DFT results

Crystal; Space group; System; Method; Result
KRbN6; I422, tetragonal; -; DFT-PBEsol; "average ε∞ 2.602; mean long-wavelength refractive index 1.613; birefringence Δn (ne − no) -0.226"
half-Heusler RhMnSb (110); -; 4.2 Å thick layer; WC; "near-Fermi-level density of states (DOS, window half-width ≈ 0.2 eV) 0.704 states/eV per atom; electron spin polarization in an energy window around EF -34.37 %; maximum local spin moment 3.834 Bohr magnetons"